Q: What does r2SCAN+rVV10 give for Mg$_{2}$InSbN$_{4}$ (space group Pmn2$_{1}$)?
A: The calculated electronic band gap is 1.53 eV.

Task: estimate the HSE06 result for YFe(BO$_{3}$)$_{2}$ (space group R$\bar{3}$).
Answer: heat of formation -2.68 eV atom⁻¹

Task: estimate the r2SCAN result for the (151) Hf$_{2}$Ga$_{3}$Al surface (space group Cmmm).
Answer: electron work function 4.10 eV

Q: What does HSE06 give for AgNO3 (space group R-3c)?
A: The heat of formation is -0.26 eV atom⁻¹.
As measured, AgNO3 (Pbca) has a formation enthalpy of -124.4 kJ/mol, or -0.2579 eV/atom (298 K).

Q: What does HSE06 give for tricalcium tellurate (Ca$_{3}$TeO$_{6}$) (space group R$\bar{3}$)?
A: The calculated electronic band gap is 5.04 eV.

Task: estimate the RPBE result for the (001) Ba$_{4}$Nb$_{25}$O$_{40}$ surface (space group P2/m).
Answer: DFT-RPBE CO adsorption energy -0.551 eV

Q: What does r2SCAN give for Ti$_{2}$Sn (space group I4/mcm)?
A: The crystallographic density D$_{x}$ is 6.09 g/cm^3, the decomposition energy ΔE$_{d}$ (compound minus competing phases) is 192 meV/atom, the cohesive energy per atom is 4.40 eV atom⁻¹ and the Fermi-level density of states is 0.38 per eV per atom.

Task: estimate the DD-RSH-CAM with spin-orbit coupling result for Cd$_{3}$ZnS$_{4}$ (space group I$\bar{4}$2m).
Answer: calculated smallest vertical gap relative to the band gap E$_{g}$, both from DD-RSH-CAM 0.00 eV

Task: estimate the the study of adsorption in HSE06+D4 (starting from r2SCAN's structures) result for the (001) Cu$_{3}$Ag$_{4}$ surface (space group I4/mmm).
Answer: E$_{ads}$ of OH (HSE06+D4) 0.40 eV, HSE06+D4 adsorption energy of oxygen 2.08 eV and HSE06+D4 adsorption energy difference ΔE_O* − ΔE_OH* 1.67 eV

Q: What does r2SCAN give for the (100) Ba$_{3}$Dy$_{2}$O$_{6}$ surface (space group I4/mmm)?
A: The surface energy γ is 0.76 J m⁻².

Task: estimate the PBEsol result for Ti$_{2}$GeN (space group P6$_{3}$/mmc).
Answer: bulk elastic modulus 183 GPa

Task: estimate the HSE06 result for Cd$_{2}$Ti$_{3}$O$_{8}$ (space group P6$_{3}$mc).
Answer: calculated smallest direct gap 4.03 eV and calculated SOC-corrected band gap 3.89 eV

Task: estimate the r2SCAN+rVV10 result for Sc$_{2}$AgAl (space group P4/mmm).
Answer: crystallographic density D$_{x}$ 4.78 g/cm^3, decomposition energy ΔE$_{d}$ (compound minus competing phases) 0 meV/atom, cohesive energy per atom 4.21 eV atom⁻¹ and Fermi-level density of states 0.57 per eV per atom

Q: What does r2SCAN give for Na$_{2}$LaGe$_{4}$ (space group Immm)?
A: The bulk elastic modulus is 41 GPa.

Task: estimate the HSE06 result for TiGeO$_{4}$ (space group I4$_{1}$md).
Answer: calculated smallest direct gap 3.16 eV and calculated SOC-corrected band gap 3.16 eV

Task: estimate the r2SCAN+rVV10 result for alphaII-vanadium oxyphosphate.
Answer: bulk elastic modulus 56 GPa

Q: What does r2SCAN0 give for Y$_{8}$GaAl$_{7}$O$_{24}$ (space group P$\bar{1}$)?
A: The crystallographic density D$_{x}$ is 5.56 g/cm^3 and the decomposition energy ΔE$_{d}$ (compound minus competing phases) is 7 meV/atom.

Task: estimate the r2SCAN+rVV10 result for Y$_{10}$Sn$_{3}$Sb$_{3}$ (space group P$\bar{6}$2m).
Answer: bulk elastic modulus 70 GPa

Q: What does r2SCANh give for GaSi$_{3}$C$_{3}$N (space group Pm)?
A: The cell volume per atom is 10.4 Å³/atom.

Q: What does DD-r2SCANH with spin-orbit coupling give for SiSe (space group Pmma)?
A: The calculated electronic band gap is 0.91 eV.

Task: estimate the r2SCAN result for Y$_{6}$RuO$_{12}$ (space group R$\bar{3}$).
Answer: Wulff shape elongation 1, equilibrium morphology flatness 1.07, percentage area of the main crystallographic form in the equilibrium habit 72 %, average surface energy γ$_{avg}$ of the Wulff particle 0.891 J m⁻², 5 nm particle formation energy -3.172 eV atom⁻¹ and sphericity Ψ of the equilibrium particle shape 0.84

Q: What does RPBE give for the (011) surface of La2Pd4Zn5 (space group Fmmm)?
A: The surface energy γ is 0.88 J m⁻².

Q: What does r2SCANh give for Cd$_{8}$Ga$_{7}$AlP$_{8}$S$_{8}$ (space group P1)?
A: The calculated electronic band gap is 2.35 eV.

Task: estimate the r2SCAN result for Zr4MoNi (space group F-43m).
Answer: shear modulus 35 GPa and modulus of elasticity in tension 95 GPa